Computed values

## Al(111) on InN(0001)B, coincidence cell 4
r²SCAN+rVV10 results
remark: this method failed a lab check: work of separation
separation work: 2.86 J/m2

## GaAs(110) on ZnAl2O4(110)
r²SCAN+rVV10 results
separation work: 1.19 J/m2
minimum interfacial distance: 1.93 Å
interfacial dipole: 0.0813 eV

## P63mc BeO(11-20) on I4/mmm Sr4As2O(101), fit 2
r²SCAN+rVV10 results
separation work: 0.562 J/m2
minimum interfacial distance: 1.52 Å
interfacial dipole: 1.02 eV

## hexagonal GaN(10-10) on ZnGeN2(100)
r²SCAN+rVV10 results
separation work: 3.93 J/m2
minimum interfacial distance: 1.89 Å
interfacial dipole: -0.157 eV

## MgGeN2(010) on ZnSiN2(010)
r²SCAN+rVV10 results
separation work: 4.70 J/m2
minimum interfacial distance: 1.74 Å
interfacial dipole: -0.944 eV

## I41/amd TiO2(112) on Cmcm Ta3N5(110), fit 3
r²SCAN+rVV10 results
separation work: 1.18 J/m2
minimum interfacial distance: 1.90 Å
interfacial dipole: 0.765 eV

## IrO2(100) on ThP(100), coincidence cell 2
r²SCAN+rVV10 results
separation work: 3.94 J/m2
minimum interfacial distance: 2.15 Å
work function difference (IrO2 minus ThP): 3.32 eV

## La2Zr2O7(110) on MgSe2(110)
r²SCAN+rVV10 results
separation work: 0.796 J/m2
minimum interfacial distance: 1.90 Å
interfacial dipole: -1.30 eV

## LiCl(100) on La2O2Te(102)
r²SCAN+rVV10 results
separation work: 0.509 J/m2
minimum interfacial distance: 1.90 Å
interfacial dipole: 1.05 eV

## Fm-3m CaF2(111) on P-3m1 BaMg2As2(0001)
r²SCAN+rVV10 results
separation work: 0.550 J/m2
minimum interfacial distance: 1.94 Å
interfacial dipole: -0.477 eV

## hexagonal BN(0001) on SrMg2N2(0001), coincidence cell 2
r²SCAN+rVV10 results
separation work: 0.865 J/m2
minimum interfacial distance: 1.57 Å
interfacial dipole: 0.795 eV

## P42/mnm TiO2(110) on F-43m CdTe(110)
r²SCAN+rVV10 results
separation work: 0.563 J/m2
minimum interfacial distance: 2.36 Å
interfacial dipole: 0.0919 eV